DFT results

Within ωB97M-V//PBE0-D3(BJ), gaseous MoCl4 (10 Pa in 100 Pa of N2) (remark: not checked against measurements; a ground state's spin is unsure) is found to have a log10 of the equilibrium fraction of formula units present as monomers at 100 °C of 0.0, a log10 of the equilibrium fraction of formula units present as monomers at 200 °C of 0.0, a log10 of the equilibrium fraction of formula units present as monomers at 300 °C of 0.0 and a log10 of the equilibrium fraction of formula units present as monomers at 400 °C of 0.0.
Within r2SCAN-D4//PBE0-D3(BJ), gaseous Nb(CH3O)5 (10 Pa in 100 Pa of N2) (remark: not checked against measurements) is found to have a log10 of the equilibrium fraction of formula units present as monomers at 100 °C of -1.3, a log10 of the equilibrium fraction of formula units present as monomers at 200 °C of 0.0, a log10 of the equilibrium fraction of formula units present as monomers at 300 °C of 0.0 and a log10 of the equilibrium fraction of formula units present as monomers at 400 °C of 0.0.
gaseous ZrF4 (10 Pa in 100 Pa of N2) was studied in ωB97M-V//PBE0-D3(BJ) (remark: not checked against measurements), where its log10 of the equilibrium fraction of formula units present as monomers at 100 °C equals -1.2, its log10 of the equilibrium fraction of formula units present as monomers at 200 °C equals 0.0, its log10 of the equilibrium fraction of formula units present as monomers at 300 °C equals 0.0 and its log10 of the equilibrium fraction of formula units present as monomers at 400 °C equals 0.0.
gaseous ScBr3 (10 Pa in 100 Pa of N2) was studied in ωB97M-V//PBE0-D3(BJ) (remark: not checked against measurements), where its log10 of the equilibrium fraction of formula units present as monomers at 100 °C equals -6.8, its log10 of the equilibrium fraction of formula units present as monomers at 200 °C equals -3.9, its log10 of the equilibrium fraction of formula units present as monomers at 300 °C equals -2.1 and its log10 of the equilibrium fraction of formula units present as monomers at 400 °C equals -0.8.
Within ωB97M(2)//PBE0-D3(BJ), gaseous ZrCl4 (10 Pa in 100 Pa of N2) (remark: not checked against measurements) is found to have a log10 of the equilibrium fraction of formula units present as monomers at 100 °C of 0.0, a log10 of the equilibrium fraction of formula units present as monomers at 200 °C of 0.0, a log10 of the equilibrium fraction of formula units present as monomers at 300 °C of 0.0 and a log10 of the equilibrium fraction of formula units present as monomers at 400 °C of 0.0.
Within ωB97M(2)//PBE0-D3(BJ), gaseous ZrI4 (10 Pa in 100 Pa of N2) (remark: not checked against measurements) is found to have a log10 of the equilibrium fraction of formula units present as monomers at 100 °C of 0.0, a log10 of the equilibrium fraction of formula units present as monomers at 200 °C of 0.0, a log10 of the equilibrium fraction of formula units present as monomers at 300 °C of 0.0 and a log10 of the equilibrium fraction of formula units present as monomers at 400 °C of 0.0.
Within r2SCAN-D4//PBE0-D3(BJ), gaseous MoF5 (10 Pa in 100 Pa of N2) (remark: not checked against measurements; a ground state's spin is unsure) is found to have a log10 of the equilibrium fraction of formula units present as monomers at 100 °C of -1.9, a log10 of the equilibrium fraction of formula units present as monomers at 200 °C of 0.0, a log10 of the equilibrium fraction of formula units present as monomers at 300 °C of 0.0 and a log10 of the equilibrium fraction of formula units present as monomers at 400 °C of 0.0.
gaseous MoO2Cl2 (10 Pa in 100 Pa of N2) was studied in CCSD(T)//PBE0-D3(BJ) (remark: not checked against measurements), where its log10 of the equilibrium fraction of formula units present as monomers at 100 °C equals 0.0, its log10 of the equilibrium fraction of formula units present as monomers at 200 °C equals 0.0, its log10 of the equilibrium fraction of formula units present as monomers at 300 °C equals 0.0 and its log10 of the equilibrium fraction of formula units present as monomers at 400 °C equals 0.0.
gaseous TiBr4 (10 Pa in 100 Pa of N2) was studied in PBE0-D3(BJ) (remark: not checked against measurements), where its log10 of the equilibrium fraction of formula units present as monomers at 100 °C equals 0.0, its log10 of the equilibrium fraction of formula units present as monomers at 200 °C equals 0.0, its log10 of the equilibrium fraction of formula units present as monomers at 300 °C equals 0.0 and its log10 of the equilibrium fraction of formula units present as monomers at 400 °C equals 0.0.